r2SCAN meta-GGA gives LaPdAl2 (space group Cmcm) a reflectance at 450 nm of 50 %, a reflectance at 550 nm of 52 %, a reflectance at 633 nm of 55 % and a reflectance at 650 nm of 57 %.
r2SCAN meta-GGA predicts that Ir9La2B6 (space group P6/mmm) has a NN Ir–B separation of 2.16 angstrom and a NN La–Ir separation of 3.06 angstrom.
r2SCAN+rVV10 predicts that Hg2AsBr (space group Pmma) has a 5d orbital population per Hg atom (occupied states) of 9.9, a centroid of the occupied Hg 5d PDOS (E_VBM = 0) of -6.15 eV, a 4s orbital population per As atom (occupied states) of 1.8, a centroid of the occupied As 4s PDOS (E_VBM = 0) of -10.41 eV, a 4p orbital population per As atom (occupied states) of 4.1 and a centroid of the occupied As 4p PDOS (E_VBM = 0) of -2.07 eV.
r2SCAN+rVV10 gives Sn4SbTe2S (space group P2/m) a mean net atomic charge of Sn from Bader analysis of 0.70 e, a mean net atomic charge of Sb from Bader analysis of -0.50 e, a mean net atomic charge of Te from Bader analysis of -0.64 e and a mean net atomic charge of S from Bader analysis of -1.01 e.
r2SCAN+rVV10 gives ZnMnTe2 (space group P-4m2) a ∂Eg/∂p of -35.4 meV/GPa, a calculated volumetric deformation potential of the energy gap of 1.65 eV, a slope of ln(magnetic moment) vs. ln(volume) of 0.21 and a hydrostatic bulk modulus of 46.6 GPa.
r2SCAN meta-GGA gives Cu3RhTi8 (space group P4/mmm) an imaginary part of the interband dielectric function at 3 eV of 11 and an imaginary part of the interband dielectric function at 5 eV of 8.9.
r2SCAN meta-GGA gives Sn3IrLa3Ge2 (space group P-62m) a 5d orbital population per La atom (occupied states) of 2.2, a normalized first moment of the occupied La 5d projected density of states about EF of -2.67 eV, a 4f orbital population per La atom (occupied states) of 0.2, a normalized first moment of the occupied La 4f projected density of states about EF of -1.83 eV, a 5d orbital population per Ir atom (occupied states) of 8.1 and a normalized first moment of the occupied Ir 5d projected density of states about EF of -2.96 eV.
r2SCAN meta-GGA predicts that Pd6Mn2Sb (space group C2/m) has a slope of ln(magnetic moment) vs. ln(volume) of 0.28 and a hydrostatic bulk modulus of 144 GPa.
r2SCAN+rVV10 predicts that Sn2CuAg3Ra2S8 (space group P1) has a NN Cu–S separation of 2.20 angstrom, a NN Sn–S separation of 2.40 angstrom, a NN Ag–S separation of 2.44 angstrom and a NN Ra–S separation of 3.29 angstrom.
r2SCAN meta-GGA predicts that La2RhIr4B4 (space group Fmmm) has a mean La Bader volume of 19.3 Å^3, a mean Rh Bader volume of 17.3 Å^3, a mean Ir Bader volume of 17.7 Å^3 and a mean B Bader volume of 8.2 Å^3.
r2SCAN+U predicts that FeFr2F6 (space group I4/mmm) has a mean Fr Bader volume of 39.5 Å^3, a mean Fe Bader volume of 6.3 Å^3 and a mean F Bader volume of 15.9 Å^3.
r2SCAN+rVV10 predicts that ZnK2GeS4 (space group I-4) has a NN Ge–S separation of 2.23 angstrom, a NN Zn–S separation of 2.33 angstrom and a NN K–S separation of 3.05 angstrom.
r2SCAN meta-GGA predicts that Pd4Ba2GeAs3 (space group P-4m2) has a NN Pd–As separation of 2.57 angstrom, a NN Pd–Ge separation of 2.57 angstrom and a NN Ba–Pd separation of 3.43 angstrom.
r2SCAN+rVV10 shifted to the HSE06 gap predicts that vacancy-ordered double perovskite rubidium hexabromotellurate(IV) (space group Fm-3m) has a n∞ of 2.20, a high-frequency dielectric constant ε∞ of 4.83, a n at 589 nm of 2.42, a threshold energy for direct absorption of 1 per micrometer of 2.76 eV, a calculated absorption onset relative to the band gap of 0.34 eV and a threshold energy for direct absorption of 10 per micrometer of 2.88 eV.
HSE06 hybrid DFT gives ordered Cs1.5K0.5CrO4 (space group P-3m1) a calculated minimum direct energy gap of 4.58 eV and a bandgap calculated with spin–orbit coupling (SOC) of 4.55 eV.
r2SCAN meta-GGA predicts that Sn2Pt9Sb (space group P4/mmm) has a lightness (L*) of 83, a color coordinate a* of -3, a CIELAB yellow-blue coordinate b* of 3 and a C*ab of 4.